Calculated properties

Re₂OsB₆ (space group P6₃/mmc, #194) / phonons alone in PBEsol, at 300 K / electronic mean free path ℓ at T = 300 K: 20.5 nm
Zr₃C₂N (space group P3̄m1, #164) / phonons alone in PBEsol, at 300 K / electronic mean free path ℓ at T = 300 K: 14.0 nm
CaNiCuP₂ (space group I4̄m2, #119) / phonons alone in PBEsol, at 300 K / electronic mean free path ℓ at T = 300 K: 15.0 nm
ScTi₂B₄C (space group R3̄m, #166) / phonons alone in PBEsol, at 300 K / electronic mean free path ℓ at T = 300 K: 18.6 nm
ScBeSi (space group P6₃/mmc, #194) / phonons alone in PBEsol, at 300 K / electronic mean free path ℓ at T = 300 K: 7.4 nm
LiCa₂C₁₂As (space group P3̄m1, #164) / phonons alone in PBEsol, at 300 K / electronic mean free path ℓ at T = 300 K: 26.6 nm
Mg₃Ti₄N₇ (space group C2/m, #12) / phonons alone in PBEsol, at 300 K / electronic mean free path ℓ at T = 300 K: 6.0 nm
HfTi₃OsIr₃Sb₄ (space group R3m, #160) / phonons alone in r²SCAN, at 300 K / electronic mean free path ℓ at T = 300 K: 3.8 nm